Crystal  Symmetry  System  Functional  Remark  Energy of substitution [eV]
B1 ZnO  -  P-on-O substitution, 1 in 27  r2SCAN  -  6.08
rock salt MgSe  Fm3̄m  Te-on-Se substitution, 1 in 27  PBEsol  -  1.13
La3Ga4Cl  I4/mcm  Al substituting for Ga, 1 in 16  HSE06  -  0.36
CaMg₂Au₂  P2/m  Ag-on-Au substitution, 1 in 12  r2SCAN  -  1.00
NaCd₄As₃  R3̄m  Ga-on-Cd substitution (4-fold site), 1 in 16  HSE06  -  0.40
9R-BaRuO₃  -  Zn-on-Ru substitution (site 2 of 2), 1 in 6  r2SCAN  -  0.00
Fe₂Al₃Si  Fd3̄m  Ga-on-Al substitution, 1 in 12  optB86b-vdW  doubtful: it includes the strain energy of another functional's geometry  0.43
Si₄CGe₃  P4̄m2  Sn-on-Ge substitution (site 1 of 2), 1 in 12  MACE-MPA-0 (machine-learned potential)  -  0.52